Q: What does rev-vdW-DF2 give for the reaction CH3Cl* → CH3* + Cl* on Al/Sc-terminated Al3Sc(111) (remark: this method missed its lab check)?
A: The forward barrier Ea,fwd, referenced to the adsorbed reactant is 0.56 eV and the ETS relative to the gas-phase reactant is -0.04 eV.